compound  space group  case  method  remark  result
Si(100)-p(2×2) + 10.2 Br/nm², adsorbed on the bare buckled-dimer surface  -  1.18 nm² supercell  r²SCAN+rVV10  a rebuilt layer, which a real surface needn't reach; this method missed its lab check on level shifts  modification-induced vacuum level shift, measured against the potential deep inside the slab 0.53 eV
La3HfSb5  P63/mcm  r2SCAN structure  PBEsol + Boltzmann transport with a constant mean free path  not checked against measurements; without dispersion, so weakly bound layers or chains may lie too far apart  Δρ⊥/ρ0 (orbital, averaged over three axes, Bλ = 100 T·nm) 3.0 %; Δρ⊥/ρ0 (orbital, averaged over three axes, Bλ = 1000 T·nm) 42 %; three-axis-averaged longitudinal orbital magnetoresistance at Bλ = 100 T·nm 2.1 %; three-axis-averaged longitudinal orbital magnetoresistance at Bλ = 1000 T·nm 22 %
hafnon (hafnium silicate)  -  Al replacing Si complexed with the H interstitial, charge 0, C1 symmetry, local vibrational mode: the 2nd highest of 4, a bend or wag of H across its bond to O  DFT (r2SCAN)  may lie within the host's longitudinal optical band  ω_harm 1166 cm⁻¹; harmonic vibrational frequency with ¹⁸O substituted for ¹⁶O at an O site 0.98 Å from the defect H atom 1164 cm⁻¹
amorphous Ga-Zn oxide (Ga:Zn = 5:1)  -  Ga atom (bonded to 4 O; 3.87 Å from the defect) (the lower in coupling of 2 such) at an O vacancy holding one H (charge -1; as H on metal; the missing O was bonded to 3 Ga; nearest metals Ga at 1.6 Å, Ga at 1.8 Å, Ga at 2.1 Å, Ga at 3.4 Å and Ga at 3.4 Å)  HSE06 on r²SCAN geometries  such values missed their lab check; a learned potential made the glass; metals trap two of the electrons, and in HSE06 such forms are almost never as stable as charge +1  ⁷¹Ga quadrupolar coupling constant C_Q 8.4 MHz
LaNiBN  P4/nmm  r2SCAN structure  hybrid DFT (HSE06)  -  vF (Fermi-surface average) 6.85 ×10⁵ m/s
gaseous CuCp(C2H4)  -  name: (cyclopentadienyl)(ethylene)copper  binary-encounter-Bethe (BEB) theory on Hartree-Fock orbitals with an ωB97M-V threshold  not checked against measurements; Hartree-Fock's electronic state may differ from DFT's  rate coefficient for ionization by electron impact (Maxwell–Boltzmann distribution, k_BT_e = 2 eV) 1.1e-15 m³/s; rate coefficient for ionization by electron impact (Maxwell–Boltzmann distribution, k_BT_e = 3 eV) 5.9e-15 m³/s; rate coefficient for ionization by electron impact (Maxwell–Boltzmann distribution, k_BT_e = 5 eV) 2.8e-14 m³/s; rate coefficient for ionization by electron impact (Maxwell–Boltzmann distribution, k_BT_e = 10 eV) 1.2e-13 m³/s
monoclinic hafnium oxide  P21/c  N replacing O, ground-state configuration in each charge state  DFT (r2SCAN)  not checked against measurements  relaxation volume of the defect with charge +2, electron chemical potential at the VBM 2.9 Å3; V_rel (q = +2, EF = CBM) 4.7 Å3
gaseous TiF4(thf)⁻  -  doublet, anion of: tetrafluoro(tetrahydrofuran)titanium  ωB97X-D3(BJ)  -  maximum Hirshfeld net spin (α − β) at any one fluorine centre 0.03; Hirshfeld spin population on the tetrahydrofuran ligand 0.01